Computed values

HZO (space group Pc, #7), Hf-site Al adjacent to O-site C, polar orthorhombic phase, Hf and Zr in alternate (001) planes, charge 0, spin 1/2, on the O site with 2 Hf and 1 Zr at a mean 2.11 Å, about C1 symmetry, nucleus: Zr with 7 O at 2.03 to 2.78 Å and 1 C at 2.31 Å, 2.31 Å from the atom with the most spin by DD-PBE0 on HSE06 geometries (remark: the isotropic part lacks core polarization) → axial ⁹¹Zr hyperfine coupling b (A∥ = a + 2b) -0.72 MHz
monoclinic zirconium dioxide, Zr-site Sc adjacent to Zr-site Ti, charge 0, spin 1/2, about C1 symmetry, nucleus: Zr with 7 O at 2.06 to 2.26 Å, 2.26 Å from the atom with the most spin by DFT-HSE06 (remark: a lower, rearranged state exists; the isotropic part lacks core polarization) → axial ⁹¹Zr hyperfine coupling b (A∥ = a + 2b) 0.44 MHz
zirconium orthosilicate (space group I41/amd, #141), Zr-site La adjacent to a vacant O site, charge -2, spin 1/2, about Cs symmetry, nucleus: Zr with 7 O at 2.13 to 2.32 Å, with the most spin by DFT-HSE06 (remark: hardly checked against measurements for such a metal; the orbital term is left out, and may be large; the isotropic part lacks core polarization) → axial ⁹¹Zr hyperfine coupling b (A∥ = a + 2b) -19.2 MHz
alpha-aluminum oxide, Al-site Mg adjacent to Al-site Zr, charge -1, spin 1/2, about C1 symmetry, nucleus: Zr with 6 O at 1.97 to 2.21 Å, part of the defect and with the most spin by DD-PBE0 on HSE06 geometries (remark: hardly checked against measurements for such a metal; the orbital term is left out, and may be large; the isotropic part lacks core polarization) → axial ⁹¹Zr hyperfine coupling b (A∥ = a + 2b) 27.0 MHz